DFT results

a-Al2O3 (7.2 OH/nm²), reaction pyrrole → NC4H4* + H* (by N-H scission), 1.11 nm² cell / r2SCAN+rVV10 (remark: one patch of a glass that a learned potential made; the slab has a lower form) / Bader charge of the reacting Al atom at the transition state 2.60 e / Bader charge of the reacting O atom at the transition state -1.32 e / Bader charge of the reacting N atom at the transition state -1.34 e / Bader charge of the reacting H atom at the transition state 0.63 e
α-AlF3(01-12), six-coordinated site, ligand transfer F* + Zn(CH3)2 → CH3* + ZnF(CH3), which hands CH3 to a top Al atom (originally bonded to 6 F), 1.92 nm² cell / r2SCAN+rVV10 (remark: the saddle may be that of another motion) / Bader charge of the reacting Al atom at the transition state 2.63 e / Bader charge of the reacting F atom at the transition state -0.81 e / Bader charge of the reacting Zn atom at the transition state 1.01 e / Bader charge of the reacting C atom at the transition state -0.83 e
a-SiO2 with 4.1 OH/nm², reaction O-H* + AlCl3 → O-AlCl2* + HCl (first ligand exchange), 1.45 nm² cell / r2SCAN+rVV10 (remark: one patch of a glass that a learned potential made) / Bader charge of the reacting Al atom at the transition state 2.53 e / Bader charge of the reacting Cl atom at the transition state -0.63 e
uncovered Mo(110) surface, reaction AlMe2(OiPr) → AlMe(OiPr)* + Me* (dissociative adsorption), 1.12 nm² cell / r2SCAN+rVV10 (remark: the saddle covers only a later part of the step) / Bader charge of the reacting Al atom at the transition state 1.60 e / Bader charge of the reacting C atom at the transition state -0.49 e